initially clean TiN(100) with 16.8 O atoms added per nm², recoil ejection of O from the surface, 0.71 nm² slab at 0 K, O launched along the outward normal from 3.24 Å below the top atom, 2 bonds to substrate Ti
functional: r2SCAN
mean length of its O-Ti bonds to the surface before the kick: 1.85 Å
QTAIM charge of the kicked O atom prior to the kick: -1.09 e
mean Bader charge on the bonded Ti neighbors before the kick: 2.10 e

2-atom gold cluster supported on monolayer PtSe2 in the 1T phase, unreacted with the surface
functional: PBEsol
remark: the same calculation in r2SCAN+rVV10 missed its lab check
ΔE(upright or heaped − flat-lying): 0.11 eV